DFT results

We ran rev-vdW-DF2 on WF6 on clean NiAl(110) (molecularly adsorbed at 1.08 per nm²) (remark: partly dissociated, with a bond stretched by over 18%; at best metastable, as a reacted form is lower in r2SCAN+rVV10) and found that its d_min(W_ads-Ni_surf) is 2.37 Å.